Task: estimate the rev-vdW-DF2//r2SCAN+rVV10 result for ZrCp(NMe2)3 adsorbed on fluorinated bixbyite In2O3(111), with 3.4 bridging F per nm² (coverage 0.56 per nm², intact) (remark: not checked against measurements; a bond of the surface opens).
Answer: E_ads (negative for stable adsorption) -2.10 eV

Task: estimate the ωB97M-V//r2SCAN+rVV10 result for HBr on am-Ta2O5 with a surface OH concentration of 4.7×10¹⁴ cm⁻² (coverage 0.79 per nm², intact) (remark: not checked against measurements; one small patch, and a learned potential made the glass; the surface is metastable, as it has a lower form; at best metastable, as a reacted form is lower in r2SCAN+rVV10).
Answer: E_ads (negative for stable adsorption) -0.40 eV

Task: estimate the rev-vdW-DF2 result for Mo(CH2CHCH2)4(ads) on CH2CHCH2-precovered Mo(110) with a CH2CHCH2 areal density of 2.9 × 10^14 cm⁻² (1.75 nm² cell) (remark: this method missed its lab check on clean surfaces; the layer rearranges into a higher form than its reference, and a lower one may exist; the search may have missed a lower arrangement of the layer).
Answer: adsorption energy (negative values indicate binding) -0.98 eV

Q: What does ωB97M-V//r2SCAN+rVV10 give for Cl2 on wurtzite ZnO(0001) hydroxylated with 5.6 bridging OH per square nanometre (coverage 0.92 per nm², intact) (remark: not checked against measurements; partly dissociated, with a bond stretched by over 18%; the slab has an unscreened polarization field; at best metastable, as a reacted form is lower in r2SCAN+rVV10; a bond of the surface opens)?
A: The E_ads (negative for stable adsorption) is -0.72 eV.

Q: What does rev-vdW-DF2//r2SCAN+rVV10 give for OH adsorbed on bare tetragonal SrTiO3(001), SrO-ended (coverage 0.83 per nm², intact) (remark: not checked against measurements; the real surface's reconstruction is left out)?
A: The E_ads (negative for stable adsorption) is -1.98 eV.

Task: estimate the ωB97M-V//r2SCAN+rVV10 result for SiHCl3 adsorbed on fluorinated bixbyite Y2O3(111), with 3.1 bridging F per nm² (coverage 0.52 per nm², intact) (remark: not checked against measurements; at best metastable, as a reacted form is lower in r2SCAN+rVV10).
Answer: E_ads (negative for stable adsorption) -2.04 eV

Task: estimate the rev-vdW-DF2 result for WOCl4 on clean CoSi2(111) with a Si-Co-Si trilayer termination (coverage 0.91 per nm², intact) (remark: not checked against measurements; partly dissociated, with a bond stretched by over 18%; at best metastable, as a reacted form is lower in r2SCAN+rVV10).
Answer: E_ads (negative for stable adsorption) -1.86 eV

Task: estimate the optB88-vdW//rev-vdW-DF2 result for Ru(CH3)Cp(CO)2 adsorbed on Ru(0001) precovered with 10.1 H per nm² (1.59 nm² cell) (remark: the same calculation in rev-vdW-DF2 missed its lab check on clean surfaces; the search may have missed a lower arrangement of the layer).
Answer: adsorption energy (negative values indicate binding) -2.35 eV

Q: What does RPBE//rev-vdW-DF2 give for CH3C(CH2)NH2 on Pt(111) (remark: the same calculation in rev-vdW-DF2 missed its lab check)?
A: The adsorption energy (negative values indicate binding) is -0.69 eV and the E_f [CH4(g)/NH3(g)/H2(g) reference] is 2.96 eV.

Task: estimate the ωB97M-V//r2SCAN+rVV10 result for EtSH adsorbed on α-quartz SiO2(0001) with 9.7 F per nm² (coverage 0.70 per nm², intact) (remark: not checked against measurements).
Answer: E_ads (negative for stable adsorption) -0.30 eV

Q: What does r2SCAN+rVV10//rev-vdW-DF2 give for SiH4 adsorbed on Si-terminated PtSi(011) (axes b < a < c) precovered with 4.4 PF3 per nm² (1.58 nm² cell) (remark: the same calculation in rev-vdW-DF2 missed its lab check on clean surfaces; the layer rearranges into a lower form than its reference; the search may have missed a lower arrangement of the layer)?
A: The adsorption energy (negative values indicate binding) is -0.27 eV and the change in adsorption energy relative to the clean surface (positive = weaker binding) is -0.03 eV.

Q: What does ωB97M-V//r2SCAN+rVV10 give for adsorbed CH4 on β-Si3N4(0001) terminated with 6.0 Cl plus 6.0 NH per nm² (coverage 0.67 per nm², intact) (remark: not checked against measurements)?
A: The E_ads (negative for stable adsorption) is -0.12 eV.

Task: estimate the ωB97M-V//r2SCAN+rVV10 result for Si2Cl6/Ge(100)-(2×1) with OH and H on opposite ends of each dimer and every OH on the same side of the row (coverage 0.78 per nm², intact) (remark: not checked against measurements; partly dissociated, with a bond stretched by over 18%).
Answer: E_ads (negative for stable adsorption) -0.92 eV

Q: What does RPBE//rev-vdW-DF2 give for SiCl4 adsorbed on Si-terminated IrSi(011) (axes b < a < c) precovered with 19.1 Ir per nm² (1.57 nm² cell) (remark: the same calculation in rev-vdW-DF2 missed its lab check on clean surfaces; the surface itself rearranges)?
A: The adsorption energy (negative values indicate binding) is 0.28 eV.

Task: estimate the RPBE-D3//r2SCAN+rVV10 result for Mo(CO)6 on amorphous HfO2 with fluorine at 6.7 per nm² (coverage 0.84 per nm², intact) (remark: not checked against measurements; one small patch, and a learned potential made the glass; the surface is metastable, as it has a lower form).
Answer: E_ads (negative for stable adsorption) -0.64 eV

Q: What does rev-vdW-DF2 give for HCOOH adsorbed on Rh(111) precovered with 1.3 acac per nm² (1.57 nm² cell, acac: acetylacetonate) (remark: this method missed its lab check on clean surfaces)?
A: The adsorption energy (negative values indicate binding) is -0.83 eV.

Q: What does ωB97M-V//r2SCAN+rVV10 give for Si2H6 on pristine rutile-type TiO2(110) (coverage 0.87 per nm², intact) (remark: not checked against measurements; depends on the slab's thickness; at best metastable, as a reacted form is lower in r2SCAN+rVV10)?
A: The E_ads (negative for stable adsorption) is -0.71 eV.

Task: estimate the r2SCAN+rVV10 result for N2H4 adsorbed on the clean La2O3(0001) surface of the hexagonal phase (coverage 0.83 per nm², intact).
Answer: E_ads (negative for stable adsorption) -0.86 eV

Task: estimate the rev-vdW-DF2//r2SCAN+rVV10 result for NF3/monolayer WSe2, freestanding (coverage 0.66 per nm², intact) (remark: not checked against measurements).
Answer: E_ads (negative for stable adsorption) -0.14 eV

Task: estimate the rev-vdW-DF2 result for AlCl3 adsorbed on the mixed aluminum/cobalt-terminated (110) face of CoAl already covered with 6.6 chlorine atoms per square nanometer (0.91 nm² cell) (remark: this method missed its lab check on clean surfaces; the layer rearranges into a higher form than its reference, and a lower one may exist; an adsorbed state may be short-lived).
Answer: adsorption energy (negative values indicate binding) -0.95 eV

Q: What does r2SCAN+rVV10//rev-vdW-DF2 give for H2 adsorbed on the silicon-terminated (112) face of tetragonal WSi2 already covered with 12.1 oxygen atoms per square nanometer (1.24 nm² cell) (remark: the same calculation in rev-vdW-DF2 missed its lab check on clean surfaces; the surface itself rearranges; may include a further rebuilding of the surface)?
A: The adsorption energy (negative values indicate binding) is -0.10 eV and the change in adsorption energy relative to the clean surface (positive = weaker binding) is -0.04 eV.

Q: What does rev-vdW-DF2 give for Si3H8 on Cl-precovered (5.7 nm⁻²) Ni-terminated δ-Ni2Si(100), b<a<c (1.05 nm² cell) (remark: this method missed its lab check on clean surfaces; an adsorbed state may be short-lived; it may split as it lands)?
A: The adsorption energy (negative values indicate binding) is -1.54 eV.

Q: What does RPBE-D3//r2SCAN+rVV10 give for SiMe3(NMe2) adsorbed on GaAs(100)-(2×2), ending in As-S pairs (coverage 0.78 per nm², intact) (remark: not checked against measurements)?
A: The E_ads (negative for stable adsorption) is -0.65 eV.

Task: estimate the rev-vdW-DF2 result for a SiH2I2 adsorbate on Si-terminated TaSi2(10-12) bearing 15.7 F atoms nm⁻² (1.53 nm² cell) (remark: this method missed its lab check on clean surfaces; the surface itself rearranges; it may split as it lands; the layer has a lower arrangement that the search missed; the search may have missed a lower arrangement of the layer; may include a further rebuilding of the surface).
Answer: adsorption energy (negative values indicate binding) -0.52 eV